Simulation summary

The etch step Cl2(g) → 2 Cl (near the surface, with no covalent bond to it), with none of the surface's bonds parted (the first reaction of Cl2 near the C-C dimer bond of (*C)2(*CH)CH) on H-terminated diamond(100)-(2×1) with one H per dimer atom (1.01 nm² cell) was studied in r²SCAN+rVV10 (remark: its electronic state is in doubt), where its zero-point correction to the activation barrier (from the adsorbed state) equals -0.02 eV, its zero-point correction to the transition-state energy (relative to the separated reactants) equals -0.01 eV and its zero-point correction to the reaction energy (from the separated reactants to the product) equals -0.01 eV.
The reaction N-TaCl4* + N2H4 → N-TaCl3(NHNH2)* + HCl (co-reactant's ligand exchange; following N-H* + TaCl5 → N-TaCl4* + HCl; the grafted Ta is bonded to one N of the surface; one surface proton has also moved) on β-Si3N4(0001) with 6.0 NH2 and 6.0 NH per nm² (1.50 nm² cell) was studied in r²SCAN+rVV10 (remark: other bonds change too), where its zero-point correction to the activation barrier (from the adsorbed state) equals -0.01 eV, its zero-point correction to the transition-state energy (relative to the separated reactants) equals 0.08 eV and its zero-point correction to the reaction energy (from the separated reactants to the separated products) equals -0.09 eV.
Within r²SCAN+rVV10, the etch step (*Ge)2GeCl2 + HCl(g) → (*Ge)GeCl3 + *GeH (HCl breaking the Ge-Ge back bond; once the site has reacted with 1 HCl) on Cl-covered Si0.5Ge0.5(100) surface (2×1, 1 Cl on each dimer atom) (at the Ge that starts bonded to Cl at 2.17, Cl at 2.18, Ge at 2.45 and Ge at 2.46 Å, whose 2.46 Å bond breaks, 1.22 nm² cell) (remark: includes the strain of a crowded layer; one random arrangement of the alloy) is found to have a zero-point correction to the activation barrier (from the adsorbed state) of -0.04 eV, a zero-point correction to the transition-state energy (relative to the separated reactants) of -0.02 eV, a zero-point correction to the adsorption energy before reaction of 0.02 eV and a zero-point correction to the reaction energy (from the separated reactants to the product) of 0.06 eV.
Within r²SCAN+rVV10, the reaction N-H* + InMe3 → N-InMe2* + CH4 (first ligand exchange) on GaN(10-10) with NH2 and H coadsorbed on all surface Ga and N sites, respectively (one per site) (0.99 nm² cell) is found to have a zero-point correction to the activation barrier (from the adsorbed state) of -0.18 eV, a zero-point correction to the transition-state energy (relative to the separated reactants) of -0.13 eV, a zero-point correction to the adsorption energy before reaction of 0.05 eV and a zero-point correction to the reaction energy (from the separated reactants to the separated products) of -0.02 eV.